Calculated properties

At the DFT-r2SCAN level, the fcc Rh(111)/bcc W(110)/fcc Rh(111) trilayer with a spacer 2 atomic planes thick (listed from the bottom up, matched at 6:5:6 surface cells, strained by up to 2.6%, each crystal's close-packed rows turned from the last one's by 19° then 19°, the two leads aligned) (remark: an idealized interface) shows an out-of-plane separation Δz between adjacent W and lower Rh layers of 2.24 Å and a Rh–W distance of closest approach between the W interlayer and the Rh beneath it of 2.44 Å.
At the DFT-r2SCAN level, the fcc Ir(111) / 1 atomic plane of hcp Ru(0001) / fcc Ir(111) junction (listed from the bottom up, strained by up to 0.4%, close-packed rows parallel, the two leads twinned) (remark: an idealized interface) shows an out-of-plane separation Δz between adjacent Ru and lower Ir layers of 2.16 Å and an Ir–Ru distance of closest approach between the Ru interlayer and the Ir beneath it of 2.67 Å.